optB88-vdW predicts that TaMo8 (space group I4/mmm) has a near-Fermi-level density of states (DOS, window half-width ≈ 0.2 eV) of 0.549 states/eV per atom.
DFT (LDA) predicts that GeSb2Se2Te2 (space group R-3m) (+2% biaxial strain in the (10-10) plane) has a near-Fermi-level density of states (DOS, window half-width ≈ 0.2 eV) of 0.155 states/eV per atom, an energy difference ΔE with respect to the unstrained lattice of 6.342 meV per atom and an avg. in-plane stress (+ = tension) of 1.823 GPa.
rev-vdW-DF2 gives NbRuSi (space group P-6m2) a near-Fermi-level density of states (DOS, window half-width ≈ 0.2 eV) of 0.535 states/eV per atom, a Fermi velocity averaged over the Fermi surface of 5.304 10⁵ m/s, a polycrystalline shear modulus in the Voigt-Reuss-Hill approximation of 85.85 GPa, an isotropic Young's modulus in the Voigt–Reuss–Hill (VRH) scheme of 228.6 GPa, a C11 of 385.6 GPa and a C12 of 232.8 GPa.
DFT-PBEsol predicts that Pt8NiPd (space group P4/m) (+0.8% biaxial strain in the (001) plane) has a near-Fermi-level density of states (DOS, window half-width ≈ 0.2 eV) of 1.705 states/eV per atom, a near-E_F spin polarization of -15.66 %, a largest atomic spin magnetic moment of 0.663 Bohr magnetons, an energy difference ΔE with respect to the unstrained lattice of 1.499 meV per atom and an avg. in-plane stress (+ = tension) of 1.938 GPa.
optB86b-vdW predicts that PtPdPb (space group C2/m) has a near-Fermi-level density of states (DOS, window half-width ≈ 0.2 eV) of 0.375 states/eV per atom.
HSE12s gives Ru2NiAl3 (space group P-3m1) (at 7.5 GPa) a near-Fermi-level density of states (DOS, window half-width ≈ 0.2 eV) of 0.173 states/eV per atom.
r2SCAN+SOC gives TaMo (space group C2/m) a near-Fermi-level density of states (DOS, window half-width ≈ 0.2 eV) of 0.628 states/eV per atom.
BEEF-vdW gives VNbC2 (space group I41/amd) a near-Fermi-level density of states (DOS, window half-width ≈ 0.2 eV) of 0.541 states/eV per atom.